wurtzite AlN alloyed with Lu at 33.3% of the cation sites, (0001) growth plane, +2% biaxial strain, disorder represented by a single quasi-random Al32Lu16N48 supercell by r2SCAN+rVV10 (remark: this method missed its lab check) → squared thickness-mode coupling factor k_t² 23.4 %
rock-salt TaC, substitutional Cr impurity at the Ta site (Cr_Ta) by r²SCAN (remark: not checked against measurements) → triply degenerate eigenvalue of the elastic dipole tensor (> 0 for dilatation of the crystal) -5.4 eV
amorphous In-Ga-Zn oxide (In:Ga:Zn = 10:1:1), O atom (bonded to 3 In at 2.19 to 2.25 Å), defect-free, quenched sample 4 by LAK on r2SCAN geometries (remark: such values missed their lab check; a learned potential made the glass) → ¹⁷O quadrupolar coupling constant C_Q 4.22 MHz
C5Me5H adsorbed on α-cristobalite SiO2(101) with 4.9 single silanols per nm², 0.61 intact molecules per nm² by ωB97M-V//r2SCAN+rVV10 (remark: the same calculation in r2SCAN+rVV10 missed its lab check) → adsorption energy E_ads (negative = exothermic) -0.87 eV
zinc-blende GaAs (#216), substitutional Ta impurity at the Ga site (Ta_Ga), uncharged, 2 unpaired e⁻ by GGA-PBEsol (remark: from a small supercell, whose images affect the defect strongly) → interatomic separation r(Ta-As) for the 4 As atoms closest to Ta 2.50 angstrom, Ta–As stretching force constant for the 4 nearest As neighbors 9.5 eV/Å²
amorphous InGaO_x (In/Ga = 1/1), O atom (bonded to 2 In and 1 Ga; 3.83 Å from the defect) at interstitial H (charge +1; as a hydroxyl; nearest metals In at 2.7 Å, In at 2.7 Å, In at 2.9 Å, Ga at 2.9 Å and In at 3.0 Å) by LAK on r2SCAN geometries (remark: such values missed their lab check; a learned potential made the glass) → ¹⁷O quadrupolar coupling constant C_Q 3.67 MHz
clean 2×1 Si(001) with all top-layer sites occupied by germanium, reaction Sn (adatom) + Ge (top layer) → Sn (top layer) + Ge (adatom) (an adatom's exchange into the top layer), 2.36 nm² simulation cell by rev-vdW-DF2//r2SCAN+rVV10 (remark: not checked against measurements) → energy of reaction 0.42 eV, ΔE to the best-site product found 0.19 eV
Ga-O bond-breaking step in the wet etch of Ga(OH)2(H2O)-OSi(OH)3 (cluster model of Ga silicate) by aqueous HF with H3O⁺, 3 extra explicit H2O, [preassociated etchant] = 1 M, via initial coordination of the entering group to the metal by ωB97M-V/C-PCM//B3LYP-D4 (remark: this method missed its lab check; the change with temperature is unreliable; the metal has fewer neighbors than in many solids, so may react far more easily than its film; the metal may hold too few waters; ωB97M-V's barriers on metals are below measured ones; forms with a further bridge, which can be much lower, were left out) → log10 of the Eyring rate constant per bond (s⁻¹) at 80 °C and 1 M preassociated etchant 5.7
wurtzite AlN with Gd on 33.3% of the cation sites, (0001) film at -3% biaxial strain, one quasi-random Al32Gd16N48 cell by HSE06 on r2SCAN+rVV10 geometries (remark: this method missed its lab check; 4f levels left out) → calculated band gap (counting any defect levels) 3.78 eV
non-crystalline InGaZnO4, Ga atom (bonded to 4 O; 1.70 Å from the defect) at an O vacancy (charge 0; the missing O was bonded to 2 Ga and 1 Zn; nearest metals Ga at 1.6 Å, Zn at 1.6 Å, Ga at 1.7 Å, Zn at 3.1 Å and In at 3.3 Å) by HSE06 on r2SCAN geometries (remark: such values missed their lab check; a learned potential made the glass; the sign means little, as η is near 1) → gallium-71 quadrupolar coupling C_Q -18.1 MHz
bare W(110), C atom (bonded to 3 C and Ru) of intact adsorbed Ru(EtCp)2, coverage 0.88 per nm² by r2SCAN on r2SCAN+rVV10 geometries (remark: partly dissociated, with a bond stretched by over 18%) → C Bader charge (ground state) -0.04 e, Bader charge of C with the core hole (hole charge included) -1.19 e, Bader electrons gained by the adsorbate upon core-hole creation (overestimates the charge transfer) 0.88
HCl adsorbate on the clean (111) surface of iridium, coverage 0.98 per nm², reacted: split into Cl (on Ir) and H (on Ir), 1 Cl-H bond opened by r2SCAN+rVV10 (remark: this method missed its lab check; other products may be lower) → adsorption energy with surface reaction, referenced to the gas-phase molecule (exothermic negative) -1.51 eV
β-Ga2O3 (C2/m) with B on 4.17% of the Ga sites (1.6×10²¹ cm⁻³), periodic array of neutral dopants, site beside 4 O, at the undoped r2SCAN lattice, site symmetry m, no spin-orbit coupling by HSE06 on r2SCAN geometries (remark: not checked against measurements; another form is close in energy, and other methods may prefer it) → CB group velocity divided by that of the pristine host, corrected for supercell folding and taken at the level one electron per impurity atom would reach 0.98, conduction-band spectral weight after unfolding, at the energy one electron per impurity atom would reach 94 %, B-derived fraction of the conduction band (CB) at the nominal Fermi level for one electron per impurity 0.6 %, host CB weight on the substitution site before doping (at E_F for one electron per dopant) 2.0 %
gaseous HfCpF3, name: (cyclopentadienyl)trifluorohafnium by ωB97X-D3(BJ) → ZPE 2.479 eV
reaction CN* → C* + N* on Si-terminated tetragonal MoSi2(112) by harmonic transition-state theory on rev-vdW-DF2 (remark: this method missed its lab check on barriers; the surface itself rearranges; a much lower path may exist) → lg(k_fwd/s⁻¹) at 200 °C -8.0, lg(k_fwd/s⁻¹) at 300 °C -4.6, lg(k_fwd/s⁻¹) at 400 °C -2.3, log10(k_rev/s⁻¹) at 300 °C, per site at unit coverages -4.3
gaseous MnMe⁻, anion of: methylmanganese by ωB97M-V//ωB97X-D3(BJ) → multiplicity of the electronic ground state 6